First-principles data

Within r²SCAN, La₂Pt₄Ge₃As [P4̄m2] is found to have an imaginary part of the interband dielectric function at 0.5 eV of 66, an imaginary part of the interband dielectric function at 0.75 eV of 37, an imaginary part of the interband dielectric function at 1 eV of 26, an imaginary part of the interband dielectric function at 1.25 eV of 19, an imaginary part of the interband dielectric function at 1.5 eV of 16 and an imaginary part of the interband dielectric function at 2 eV of 15.
Ca2NiGe3 [Fmmm] was studied in r²SCAN, where its imaginary part of the interband dielectric function at 3 eV equals 12 and its imaginary part of the interband dielectric function at 5 eV equals 8.4.
Y₄CuTe₂Se [P2/m] was studied in r²SCAN+rVV10, where its imaginary part of the interband dielectric function at 3 eV equals 7.8 and its imaginary part of the interband dielectric function at 5 eV equals 8.7.
intermetallic Sr₃Au₂Ga₃ [Cmcm] was studied in r²SCAN, where its imaginary part of the interband dielectric function at 3 eV equals 3.8 and its imaginary part of the interband dielectric function at 5 eV equals 4.9.
B2 ThTe was studied in r²SCAN+rVV10, where its imaginary part of the interband dielectric function at 3 eV equals 4.9 and its imaginary part of the interband dielectric function at 5 eV equals 9.2.
Rh₄Ge₃Sb [Pm] was studied in r²SCAN, where its imaginary part of the interband dielectric function at 0.5 eV equals 13, its imaginary part of the interband dielectric function at 0.75 eV equals 11, its imaginary part of the interband dielectric function at 1 eV equals 10, its imaginary part of the interband dielectric function at 1.25 eV equals 13, its imaginary part of the interband dielectric function at 1.5 eV equals 18 and its imaginary part of the interband dielectric function at 2 eV equals 22.
Within r²SCAN, intermetallic Mg₂Ag₃Ga [Cmmm] is found to have an imaginary part of the interband dielectric function at 3 eV of 9.9 and an imaginary part of the interband dielectric function at 5 eV of 2.1.
Within r²SCAN, intermetallic VMnPd₂ [P4/mmm] is found to have an imaginary part of the interband dielectric function at 3 eV of 16 and an imaginary part of the interband dielectric function at 5 eV of 7.2.
Within r²SCAN, the calcium copper arsenide CaCu₄As₃ [P4/mmm] is found to have an imaginary part of the interband dielectric function at 3 eV of 12 and an imaginary part of the interband dielectric function at 5 eV of 7.7.
the calcium zinc germanide Ca₃Zn₂Ge₄ [C2/m] was studied in r²SCAN, where its imaginary part of the interband dielectric function at 3 eV equals 22 and its imaginary part of the interband dielectric function at 5 eV equals 6.9.
Within r²SCAN, intermetallic SrPd₄Au₈ [I4/mmm] is found to have an imaginary part of the interband dielectric function at 3 eV of 11 and an imaginary part of the interband dielectric function at 5 eV of 4.8.
Within r²SCAN, intermetallic Au₃Zn₁₃ [Amm2] is found to have an imaginary part of the interband dielectric function at 0.5 eV of 220, an imaginary part of the interband dielectric function at 0.75 eV of 116, an imaginary part of the interband dielectric function at 1 eV of 61, an imaginary part of the interband dielectric function at 1.25 eV of 39, an imaginary part of the interband dielectric function at 1.5 eV of 27 and an imaginary part of the interband dielectric function at 2 eV of 14.
Within r²SCAN, Y4PdGe8 [Pmm2] is found to have an imaginary part of the interband dielectric function at 0.5 eV of 55, an imaginary part of the interband dielectric function at 0.75 eV of 40, an imaginary part of the interband dielectric function at 1 eV of 26, an imaginary part of the interband dielectric function at 1.25 eV of 23, an imaginary part of the interband dielectric function at 1.5 eV of 22 and an imaginary part of the interband dielectric function at 2 eV of 17.
Within r²SCAN, intermetallic Li₂Mg₃Ir₂Al [P4̄m2] is found to have an imaginary part of the interband dielectric function at 3 eV of 8.6 and an imaginary part of the interband dielectric function at 5 eV of 3.5.
Within r²SCAN, intermetallic FeCoGaAl [Pmmm] is found to have an imaginary part of the interband dielectric function at 3 eV of 12 and an imaginary part of the interband dielectric function at 5 eV of 9.2.
the tungsten iridium phosphide WIrP [Pnma] was studied in r²SCAN, where its imaginary part of the interband dielectric function at 0.5 eV equals 11, its imaginary part of the interband dielectric function at 0.75 eV equals 15, its imaginary part of the interband dielectric function at 1 eV equals 23, its imaginary part of the interband dielectric function at 1.25 eV equals 24, its imaginary part of the interband dielectric function at 1.5 eV equals 28 and its imaginary part of the interband dielectric function at 2 eV equals 28.